Computed values

We ran harmonic transition-state theory on rev-vdW-DF2 on the reaction CO2* → CO* + O* on Mo(110) precovered with 6.2 O per nm² (1.12 nm² cell) (remark: this method missed its lab check on clean surfaces' barriers; the layer rearranges into a higher form than its reference, and a lower one may exist; any barrier to entering the layer is left out) and found that its log10(sr) at 300 °C, with sr the reactive sticking coefficient without blocking by the layer is 0.0.
When the reaction Ru(acac)2(CO)2* → Ru(acac)(CO)2* + acac* on Ru(0001) precovered with 1.9 acac per nm² (1.59 nm² cell, acac: acetylacetonate) is calculated with harmonic transition-state theory on RPBE//rev-vdW-DF2 (remark: a lower path may have been missed; any barrier to entering the layer is left out; DFT didn't follow the whole path; may be too fast, as any rise to the separated fragments isn't counted), the log10(sr) at 300 °C, with sr the reactive sticking coefficient without blocking by the layer is -34.6.
When RhCl(PF3)2* dissociation to Rh(PF3)2* + Cl* on Si/Rh(111) with 10.2 Si atoms/nm² (lateral cell area: 1.57 nm²) is calculated with harmonic transition-state theory on RPBE//rev-vdW-DF2 (remark: no saddle, as the path falls straight to the products; may be too fast, as any rise to the separated fragments isn't counted), the log10 of the reactive sticking coefficient at 300 °C is 0.0.